Computed values

According to r²SCAN+rVV10, the ottemannite tin sesquisulfide(101) surface has a surface energy σ of 0.29 J/m2.
According to DFT-r2SCAN, the NiAs-type barium oxide(20-23) surface [P6<sub>3</sub>/mmc] has a surface energy σ of 0.66 J/m2.
At the r²SCAN+rVV10 level, the Sr<sub>4</sub>Bi<sub>3</sub>Te(110) surface [Im-3m] shows a surface energy σ of 0.40 J/m2.
At the r²SCAN+rVV10 level, the AuGaTe<sub>2</sub>(101) surface [P4<sub>2</sub>/mbc] shows a surface energy σ of 0.43 J/m2.
According to DFT-r2SCAN, the BaCa<sub>6</sub>Pd<sub>3</sub>O<sub>12</sub>(11-1) surface [C2] has a surface energy σ of 0.87 J/m2.
At the r²SCAN+rVV10 level, the NbTeI(02-21) surface [R3m] (remark: may be polar) shows a surface energy σ of 0.43 J/m2.
At the DFT-r2SCAN level, the MgSiTeO<sub>6</sub>(210) surface [P4<sub>2</sub>nm] (remark: may be polar) shows a surface energy σ of 1.49 J/m2.
According to r²SCAN+rVV10, the Tl<sub>2</sub>SiTe<sub>4</sub>(110) surface [P2<sub>1</sub>/c] has a surface energy σ of 0.24 J/m2.